Computed values

TlSn₂Se₃ (space group P3̄m1, trigonal), spin-orbit: if heavy / the Boltzmann equation for a metal (on r²SCAN's electron-phonon coupling, with PBEsol's spin-orbit correction) / resistivity due to phonon scattering at 300 K, calculated with the r2SCAN functional and any correction for spin-orbit interaction: 236.05 micro-ohm cm / ρ_ph(300 K) along the most conductive axis: 209.81 micro-ohm cm / resistivity anisotropy ρ_max/ρ_min: 1.20 / r2SCAN electron mean free path at 300 K, including any spin-orbit correction: 0.9 nm / electron transport relaxation time τ_tr at 300 K (Drude model, r2SCAN, incl. any SOC correction): 1.7 fs / ρ(300 K) for 8 nm × 8 nm wire (r2SCAN, SOC-corrected where applicable): 227.4 micro-ohm cm
Rh₂HfSi (space group Fm3̄m, cubic) / r²SCAN, from the optical spectrum / ω_p,intra: 4.10 eV